When the etch step (*O)SiF3 + HF(g) + NH3(g) → *OH + NH3(g) + SiF4(g) (HF breaking the last Si-O back bond, with NH3 as the proton's relay; once the site has reacted with 2 HF) on amorphous SiO₂ surface with 1.4 free OH/nm² (at the Si atom initially coordinated to three F at 1.56, 1.57 and 1.58 Å and one O at 1.59 Å, breaking the 1.59 Å bond, 1.45 nm² supercell) is calculated with rev-vdW-DF2//r2SCAN+rVV10 (remark: not checked against measurements; one patch of a glass that a learned potential made; one site of one small amorphous model; the surface is metastable, as it has a lower form), the total adsorption energy of the two co-adsorbed reactants (negative for exothermic adsorption) is -1.24 eV, the energy of reaction for infinitely separated reactants and products is -0.06 eV, the reaction energy from separated reactants to separated products at the most favorable site found is -0.15 eV, the reaction energy before product desorption (relative to isolated reactants) is -1.15 eV and the energy required to desorb both gaseous products is 1.09 eV. We ran rev-vdW-DF2//r2SCAN+rVV10 on the etch step (*N)2HfF2 + HF(g) + H2O(g) → (*N)HfF3 + *NH + H2O(g) (HF breaking the Hf-N back bond, with H2O as the proton's relay; once the site has reacted with 1 HF; Hf in place of the reacting Si atom; the site also has a dative bond to *NH; the site also has a dative bond to *NH2) on β-Si₃N₄(0001) slab capped with 6.0 NH₂/nm² and 6.0 NH/nm² (1.50 nm² supercell) (remark: not checked against measurements; a proton is already shared or passed in the adsorbed state) and found that its total adsorption energy of the two co-adsorbed reactants (negative for exothermic adsorption) is -1.49 eV. We ran HSE06-D3(BJ)//r2SCAN+rVV10 with a CCSD(T) cluster correction on the etch step (*Si)(*SiH)Si(OH)2 + H2O(g) + H2O(g) → (*Si)Si(OH)3 + *SiH2 + H2O(g) (H2O breaking the Si-Si chain bond, with a second H2O as the proton's relay; once the site has reacted with 1 H2O) on hydrogen-terminated silicon (110) with one Si-H bond per top-layer atom (1.25 nm² supercell) (remark: not checked against measurements) and found that its total adsorption energy of the two co-adsorbed reactants (negative for exothermic adsorption) is -0.86 eV, its energy of reaction for infinitely separated reactants and products is -0.38 eV, its reaction energy before product desorption (relative to isolated reactants) is -0.51 eV and its E_des of the gaseous product is 0.13 eV.